First-principles data

formula  space group  method  abs. cross section per particle volume (small sphere in water, 400–700 nm) [μm²/μm³]  abs. cross section per particle volume (small sphere in water, 700–1350 nm) [μm²/μm³]
Hf₃NiPt₂GaAl₂  Amm2  r2SCAN  13  3.8